DFT results

| compound | symmetry | system | functional | energy of formation [eV/atom] | observed |
|---|---|---|---|---|---|
| Re₃Fe₂B | P6₃/mmc | - | DFT-r2SCAN | 0.11 | - |
| LuGa₃O₆ | R3 | - | DFT-r2SCAN | -2.46 | - |
| KLiMn₅Cu₂As₅ | P4/nmm | - | DFT-r2SCAN | -0.46 | - |
| Sm₅Th₃Sb₈ | R3̄m | - | r2SCAN+rVV10 | -1.33 | - |
| ScIrS3 | R-3m | - | r2SCAN+rVV10 | -1.23 | - |
| CrMoF₇ | P2₁/c | - | r2SCAN+U+rVV10 | -2.83 | - |
| MgSi₂Se₅ | C2/m | - | r2SCAN+rVV10 | -0.71 | - |
| LiGaP₄O₁₂ | Pbcn | - | r2SCAN+rVV10 | -2.37 | - |
| NaBi₂SbO₆ | Pbcn | without spin polarization | r2SCAN+rVV10 | -1.59 | - |
| AgGaNb2S5 | P3m1 | - | r2SCAN+rVV10 | -0.99 | - |
| InGaSeS | R3m | - | r2SCAN+rVV10 | -0.68 | - |
| GaGeF₇ | P1̄ | - | r2SCAN+rVV10 | -2.73 | - |
| indium oxyfluoride | P2₁/m | - | r2SCAN+rVV10 | -2.31 | - |
| silica | Pnma | - | DFT-r2SCAN | -2.81 | SiO2 (c II, P3121): formation enthalpy = -910.7 kJ/mol, or -3.1463 eV/atom (298.15 K, crystalline form stable below 848 K) |
| Cr₂Ge | I4/mcm | - | DFT-r2SCAN | 0.00 | - |
| SrNbO2 | I4/mmm | - | DFT-r2SCAN | -2.62 | - |
| Zn₂CrS₄ | C2/m | - | r2SCAN+rVV10 | -0.81 | - |
| Ir5Bi | P4/nmm | - | DFT-r2SCAN | 0.31 | - |
| ZrTiO₃ | P2₁ | - | r2SCAN+U | -3.29 | - |
| Ba₂PF | C2/m | - | DFT-r2SCAN | -2.33 | - |
| Ca₄NiO₅ | P3̄m1 | - | r2SCAN+U | -2.73 | - |
| LiBe₄H₄(BH₄)₅ | I4̄ | - | DFT-r2SCAN | -0.13 | - |
| Sc2ZrO5 | P-1 | - | DFT-r2SCAN | -3.79 | - |
| BaZn2S3 | Pca21 | - | DFT-r2SCAN | -1.44 | - |
| CeIr2 | Fd-3m | - | DFT-r2SCAN | -0.82 | - |
| Sr₁₂Co₅FeGa₆As₆O₁₈ | C222 | - | DFT-PBEsol | -1.95 | - |
| Ga2SiS5 | Imm2 | - | r2SCAN+rVV10 | -0.77 | - |
| Zn₃ZrS₅ | Pnma | - | r2SCAN+rVV10 | -1.23 | - |
| InAlBi₂ | P4̄m2 | - | r2SCAN+rVV10 | 0.00 | - |
| Sr₃La₂As₄ | Pnma | - | DFT-r2SCAN | -1.48 | - |
| HfWO₅ | P4/nmm | - | r2SCAN+rVV10 | -2.87 | - |
| NiGe₃ | P3̄m1 | - | DFT-r2SCAN | -0.07 | - |